Simulation summary

compound; system; method; remark; result
amorphous In-Zn oxide (In:Zn = 1:5); Zn atom (bonded to 4 O at 1.93 to 2.11 Å), defect-free, quenched sample 5; HSE06 on r2SCAN geometries; "such values missed their lab check; a learned potential made the glass"; ⁶⁷Zn NQCC (C_Q) 22.0 MHz
bilayer of GaSe-type In2SeTe (Se-In-In-Te from the bottom) sliding from AbbA BccB to AbbA CaaC stacking; atomic planes listed from the bottom, A/B/C for anions and a/b/c for cations; r2SCAN+rVV10; not checked against measurements; "sliding barrier (out of AbbA CaaC stacking) 18.76 meV per unit cell; peak interlayer shear stress (out of AbbA BccB stacking) 306 MPa"